Calculated properties

CdSbO2F in P21/m by r2SCAN+rVV10 (remark: has imaginary modes) → most negative vibrational frequency of the lattice -32 cm-1, highest phonon frequency ω_max 685 cm-1, frequency of the uppermost LO branch as q → 0 679 cm-1
Na5Al3F14 in P4/mnc by r2SCAN (remark: has imaginary modes) → most negative vibrational frequency of the lattice -31 cm-1, highest phonon frequency ω_max 731 cm-1, frequency of the uppermost LO branch as q → 0 731 cm-1
MoMn2Sr3O9 in P-3m1 by r2SCAN+U (remark: has imaginary modes) → most negative vibrational frequency of the lattice -98 cm-1
HfBa2Se3S in Immm by r2SCAN+rVV10 (remark: has imaginary modes) → most negative vibrational frequency of the lattice -11 cm-1, highest phonon frequency ω_max 435 cm-1, frequency of the uppermost LO branch as q → 0 412 cm-1
vlasovite (ZrNa2Si4O11) in C2/c by r2SCAN (remark: has imaginary modes) → most negative vibrational frequency of the lattice -37 cm-1, highest phonon frequency ω_max 1185 cm-1, frequency of the uppermost LO branch as q → 0 1185 cm-1
hexagonal Ge2Sb2Te5 by r2SCAN+rVV10 (remark: has imaginary modes) → most negative vibrational frequency of the lattice -55 cm-1, highest phonon frequency ω_max 173 cm-1
Mn(BF4)2 in C2/m by r2SCAN+U+rVV10 (remark: has imaginary modes) → most negative vibrational frequency of the lattice -74 cm-1, highest phonon frequency ω_max 1293 cm-1, frequency of the uppermost LO branch as q → 0 1289 cm-1
GaLaF6 in R-3m by r2SCAN (remark: has imaginary modes) → most negative vibrational frequency of the lattice -71 cm-1, highest phonon frequency ω_max 609 cm-1